First-principles data

compound	case	theory	formation enthalpy [eV]
Zr₂TaSe₆	neutral Ta_Zr in a sheet, 36-site supercell, all Δμ = 0 relative to the elemental phases	DFT-r2SCAN	2.03